α-cristobalite SiO2(101) with 4.9 Q3 silanols (single Si-OH) per nm², reaction O-WCl4* + N2H4 → O-WCl3(NHNH2)* + HCl (co-reactant's ligand exchange; following O-H* + WCl5 → O-WCl4* + HCl; the grafted W is bonded to one O and one OH of the surface), 1.63 nm² slab cell by r2SCAN+rVV10 (remark: the saddle may be that of another motion) => zero-point correction to the activation barrier (from the adsorbed state) -0.14 eV, zero-point correction to the transition-state energy (relative to the separated reactants) -0.05 eV